## AgBe2AlS4 (R3m)
hybrid DFT (HSE06) results
calculated E_gap: 3.16 eV